PBE0-D3(BJ)/SMD//B3LYP-D4 with no outer waters and a literature proton hydration energy predicts that the aqueous half-reaction [Ce(C2H5NO2)(OH)(H2O)5]³⁺ + H2O + e⁻ ⇌ [Ce(C2H4NO2)(H2O)7]²⁺ (ligand, in any protonation state: glycinate) (remark: the same calculation in ωB97M-V/SMD missed its lab check; the method's mean absolute error on like measurements is 0.38 V) has a standard reduction potential E° versus the standard hydrogen electrode of 1.53 V.